First-principles data

1. TiWO5 (space group Amm2, No. 38), -1% biaxial strain in the (010) plane: r2SCAN cell volume per atom 13 Å³/atom
2. Pt5LiAg2 (space group I4/mmm, No. 139): PBEsol cell volume per atom 15 Å³/atom
3. HgPbS2 (space group P-4m2, No. 115): HSE06 cell volume per atom 31 Å³/atom
4. Li3TaNb2Co3Al3 (space group Imm2, No. 44), Imm2 order with 33% unlike pairs: SevenNet-0 (machine-learned potential) cell volume per atom 14 Å³/atom